First-principles data

We ran optB88-vdW//r2SCAN+rVV10 on (cyclopentadienyl)tris(dimethylamido)hafnium adsorbed on a full inhibitor layer of C6H6 (bound by C6H6 → C6H5* + ½ H2; 2.7 per nm²), less one molecule per cell, on clean (110) facet of W (1.48 nm² of surface per supercell) (remark: not checked against measurements) and found that its molecular adsorption energy (negative if bound) is -1.71 eV.

When (ethylcyclopentadienyl)(pyrrolyl)ruthenium adsorbed on a full inhibitor layer of acetylacetone (enol) (bound by Hacac + NH2* → C5H7O2* + NH3; 3.4 per nm²) on a-Si3N4 surface bearing 4.3 NH2 groups and 4.3 NH groups per nm² (1.16 nm² of surface per supercell) is calculated with ωB97M-V//r2SCAN+rVV10 (remark: not checked against measurements; one patch of a glass that a learned potential made; the slab has a lower form), the molecular adsorption energy (negative if bound) is -0.83 eV.

We ran ωB97M-V//r2SCAN+rVV10 on diethyl sulfide adsorbed on a-SiO2 (4.1 OH/nm²) (1.45 nm² of surface per supercell) (remark: not checked against measurements; one patch of a glass that a learned potential made; the slab has a lower form) and found that its molecular adsorption energy (negative if bound) is -0.96 eV.

When MoO2Br2 adsorbed on clean (0001) facet of Ru (1.01 nm² of surface per supercell) is calculated with RPBE//r2SCAN+rVV10 (remark: not checked against measurements; the adsorbed molecule has a nearly broken bond), the molecular adsorption energy (negative if bound) is -1.62 eV.

When MoO2Cl2 adsorbed on a full inhibitor layer of aniline (bound by aniline → aniline*; 0.9 per nm²) on amorphous Al2O3 with 7.2 × 10¹⁴ F atoms/cm² (1.11 nm² of surface per supercell) is calculated with rev-vdW-DF2//r2SCAN+rVV10 (remark: not checked against measurements; includes a rearrangement of the surface; one patch of a glass that a learned potential made; the slab has a lower form), the molecular adsorption energy (negative if bound) is -0.75 eV.

We ran optB88-vdW//r2SCAN+rVV10 on MoF6 adsorbed on TiN(111) capped by 1 ML O in the next-layer N positions, with one in three O bearing H (0.93 nm² of surface per supercell) (remark: not checked against measurements; includes a rearrangement of the surface) and found that its molecular adsorption energy (negative if bound) is -1.85 eV.

We ran r2SCAN+rVV10 on diethyl disulfide adsorbed on clean (111) facet of Cu (0.88 nm² of surface per supercell) (remark: crowded by its periodic images) and found that its molecular adsorption energy (negative if bound) is -1.44 eV.

We ran optB88-vdW//r2SCAN+rVV10 on Mo(CO)6 adsorbed on a full inhibitor layer of butanoic acid (bound by nPrCOOH → C4H7O* + O* + ½ H2; 3.9 per nm²), less one molecule per cell, on clean (110) facet of Mo (1.54 nm² of surface per supercell) (remark: not checked against measurements; it binds more strongly between the inhibitors) and found that its molecular adsorption energy (negative if bound) is -0.73 eV.